hexagonal Ta2Cr2AlC3 in P63/mmc, +1% equibiaxial strain in (0001), other strain components zero by PBEsol => net magnetic moment 0.2 μB/atom
rhombohedral LiLa2FeO6 in R-3, uniaxial strain ∥ [0001]: +1.5% by PBEsol (remark: not the ground state) => net magnetic moment 0.3 μB/atom
tetragonal Cs2RbRuF6 in I4/m by v2-sregTM => net magnetic moment 0.1 μB/atom
cubic MoCd6 in Fm-3m by r2SCAN => net magnetic moment 0.0 μB/atom